Compound; Space group; Method; Result
SrZnO2 (strontium zinc oxide); Pna2_1, orthorhombic; r2SCAN shifted to the HSE06 gap; "zero-frequency electronic refractive index 1.84; high-frequency dielectric constant 3.37; optical constant n at 589 nm 1.88; long-wavelength Δn 0.056; optical anisotropy Δn (589 nm) 0.062; reciprocal dispersive power 26"
Mn2Cu4InSn intermetallic; R-3m, rhombohedral; r²SCAN; volume per atom 14.8 A^3/atom
Rb3K2TlCl6 (rubidium potassium thallium chloride); C2/m, monoclinic; r2SCAN+rVV10; "average Bader charge of Rb 0.85 e; average Bader charge of K 0.85 e; average Bader charge of Tl 0.72 e; average Bader charge of Cl -0.83 e"
TiMnPt2Ga2; P-3m1; r²SCAN; Fermi-level density of states 0.40 per eV per atom
SrZr(AsO4)2; P-3m1, trigonal; r²SCAN; "hole effective mass in the ab plane 4.2 m_0; effective hole mass along the crystallographic c axis 8.7 m_0"
Na4La3CeS8 (sodium lanthanum cerium sulfide); R-3m, rhombohedral; r2SCAN+rVV10; "ΔE_hull 0.0 meV/atom; crystal binding energy relative to isolated atoms 5.00 eV per atom; crystallographic density Dx 3.76 g/cm³"
Ti3Mn2Ru; P4/mmm; r²SCAN; "interband part of Im ε(ω) at a photon energy of 3 eV 21; interband part of Im ε(ω) at a photon energy of 5 eV 12"
Ti3CrAl2 intermetallic; Cmmm, orthorhombic; r²SCAN; "interband part of Im ε(ω) at a photon energy of 3 eV 20; interband part of Im ε(ω) at a photon energy of 5 eV 6.5"